DFT results

With HSE06, we obtain for monoclinic lithium yttrium copper selenide (LiY<sub>2</sub>CuSe<sub>4</sub>) in Pm a calculated band gap of 2.2 eV.